Computed values

crystal; case; theory; remark; share of the assigned vibration in the band [%]
amorphous SiO2 with 4.1 OH per nm²; "band of the bend of OH bonded to Si (mixed with the Si-O stretch of OH bonded to Si; the lower in wavenumber of 2 such; 3 modes per cell) at the reacting site after the step O-H* + HfCl4 → O-HfCl3* + HCl, 1.5 nm² cell"; r2SCAN+rVV10; "one small patch, and a learned potential made the glass; the product may have lower forms"; 58
Si(100)-(2×1)-H phase with all dimers doubly occupied as H–Si–Si–H; "band of the skeletal bend at C bonded to three C and Hf (mixed with the motion of the slab's own bonds; the lower in wavenumber of 2 such; 2 modes per cell) at the reacting site after the step Si-H* + Hf(MeCp)2Me(OMe) → Si-Hf(MeCp)2(OMe)* + CH4, 1.2 nm² cell"; r2SCAN+rVV10; "the product may have lower forms; less sure, as it couples to atoms that were held"; 36
hydroxylated α-Al₂O₃(0001) surface with 15.3 bridging OH groups per nm²; "band of the skeletal bend at C bonded to O and Ru (mixed with the skeletal bend at Ru bonded to six C and O; the higher in wavenumber of 2 such; one mode per cell) at the reacting site after the step Ru(chd)(CO)3 → Ru(chd)(CO)2* + CO (chd = 1,3-cyclohexadiene), 1.4 nm² cell"; r2SCAN+rVV10; "the product may have lower forms; less sure, as it couples to atoms that were held"; 31
OH/H-terminated GaAs(110) (one OH on each surface Ga, one H on each surface As); "band of the bend of OH bonded to Ga (mixed with the rock of CH3 bonded to Si; the lower in wavenumber of 2 such; 2 modes per cell) at the reacting site after the step O-H* + SiMe3(NMe2) → O-SiMe3* + HNMe2, 1.4 nm² cell"; r2SCAN+rVV10; the product may have lower forms; 78
bare Mo(110) surface; "band of the bend of CH bonded to two C and Mo (mixed with the C-C stretch of CH bonded to two C and Mo; bend of CH bonded to two C and two Mo; the higher in wavenumber of 2 such; one mode per cell) at the reacting site before the step C5H5* → C5H4* + H* (earlier: Cp is adsorbed alone), 1.1 nm² cell"; r2SCAN+rVV10; -; 48
hydroxylated m-HfO₂(001) surface at a bridging OH coverage of 7.6 nm⁻²; "band of the antisymmetric Hf-O stretch of O bonded to three Hf (mixed with the skeletal bend at Hf bonded to three Cl and three O; the lower in wavenumber of 2 such; one mode per cell) at the reacting site before the step O-H* + O-HfCl3* → (O)2HfCl2* + HCl (earlier: HfCl4 binds at O-H and loses Cl as HCl; one surface proton had also moved), 1.1 nm² cell"; r2SCAN+rVV10; less sure, as it couples to atoms that were held; 32
zinc-blende ZnS(110) with 1 ML of H₂S (one per surface Zn), one-third dissociated into SH and H; "band of the wag of SH2 bonded to Zn (mixed with the rock of SH2 bonded to Zn; the lower in wavenumber of 2 such; 2 modes per cell) at the reacting site before the step S-H* + HfCl4 → S-HfCl3* + HCl, 1.2 nm² cell"; r2SCAN+rVV10; -; 78
a-InGaZnO₄ terminated by OH at an areal density of 6.9 nm⁻²; "band of the bend of OH bonded to two Zn (mixed with the bend of OH bonded to Ga and In; the lower in wavenumber of 2 such; one mode per cell) at the reacting site after the step O-H* + O-WF5* → (O)2WF4* + HF (earlier: WF6 binds at O-H and loses F as HF), 1.2 nm² cell"; r2SCAN+rVV10; "one small patch, and a learned potential made the glass; the product may have lower forms"; 71
bare Rh(111) surface; "band of the skeletal bend at CH bonded to two C and Rh (mixed with the skeletal bend at Rh bonded to two C and 9 Rh; the highest in wavenumber of 3 such; one mode per cell) at the reacting site before the step C5H5* + H* → CpH (earlier: CpH dissociates at a bond to H), 1.0 nm² cell"; r2SCAN+rVV10; -; 60
NH₂/H-terminated AlN(101̄0) (one NH₂ on each surface Al, one H on each surface N); band of the rock of NH2 bonded to Al and Hf (one mode per cell) at the reacting site after the step N-H* + HfCl4 → N-HfCl3* + HCl, 0.9 nm² cell; r2SCAN+rVV10; "noisy force constants; the product may have lower forms; less sure, as it couples to atoms that were held"; 45
β-Si₃N₄(0001) surface terminated with 6.0 NH₂ and 6.0 NH per nm²; "band of the scissor of NH2 bonded to Hf (mixed with the scissor of NH2 bonded to Hf and Si; 2 modes per cell) at the reacting site after the step N-HfCl2(NH2)* + NH3 → N-HfCl(NH2)2* + HCl (earlier: HfCl4 binds at N-H and loses Cl as HCl, then NH3 replaces the grafted group's Cl with NH2, releasing HCl), 1.5 nm² cell"; r2SCAN+rVV10; the product may have lower forms; 70
bare InAs(110); "band of the rock of CH3 bonded to N (the higher in wavenumber of 2 such; one mode per cell) at the reacting site after the step SiMe3(NMe2) → SiMe3* + NMe2*, 1.6 nm² cell"; r2SCAN+rVV10; the product may have lower forms; 75
adsorbate-free Ge(100) with tilted dimers in a p(2×2) arrangement; "band of the antisymmetric deformation of CH3 bonded to N (mixed with the antisymmetric deformation of CH3 bonded to C; scissor of CH2 bonded to C and N; 7 modes per cell) at the reacting site after the step Hf(NEtMe)4 → Hf(NEtMe)3* + NEtMe*, 1.3 nm² cell"; r2SCAN+rVV10; the product may have lower forms; 56
bare Ru(0001) surface; "band of the antisymmetric deformation of CH3 bonded to Ru and Si (mixed with the antisymmetric deformation of CH3 bonded to Si; the higher in wavenumber of 2 such; 2 modes per cell) at the reacting site before the step SiMe3* → SiMe2* + Me* (earlier: SiMe3(NMe2) dissociates at its bond to NMe2), 1.0 nm² cell"; r2SCAN+rVV10; -; 61